First-principles data

At the r2SCAN meta-GGA level, the chromium-vacancy pair (Cr_Ni–V_Ni) in MnP-type NiSi [Pnma, No. 62] (in the lowest form on its migration path) (remark: a rival form or path lies close; not checked against measurements) shows a minimum principal component of the elastic dipole tensor (positive = expansive) of -3.4 eV, a P2, elastic dipole tensor eigenvalue with P1 ≤ P2 ≤ P3 (positive for expansion) of -1.4 eV and a largest principal value of the elastic dipole tensor (positive for lattice expansion) of 3.2 eV.
At the LAK + defect scattering theory level, off-center C on Si's site in Ni3Si [Pm-3m] (remark: not checked against measurements; may not be converged with the cell's size) shows a specific residual resistivity (dilute limit) of 18.2 μΩ cm per at.%.